Computed values

| formula | symmetry | case | functional | remark | mean atomic volume [Å^3/atom] |
|---|---|---|---|---|---|
| D022 VAl3 | I4/mmm | - | DFT (r2SCAN) | - | 14 |
| Ba4Hf3S12Zr | No. 2 | -1% uniaxial strain parallel to [001] | DFT (PBEsol) | - | 24 |
| C2SiV | No. 156 | +0.8% equibiaxial strain in (0001) | DFT (PBEsol) | - | 11 |
| Nb2AgCu3 | P3m1 | - | DFT (PBEsol) | - | 15 |
| Al3As3Mn6Zr | No. 187 | +1.5% equibiaxial strain in (0001) | PET-OMat-S (machine-learned potential) | - | 15 |
| CuMnSb | F-43m | - | WC | not the ground state | 18 |
| AlGa6O12Sc | No. 1 | -0.75% equibiaxial strain in (001) | DFT (PBE) | - | 11 |
| AlNbO4 | I41/a | - | DFT (PBE) | - | 10 |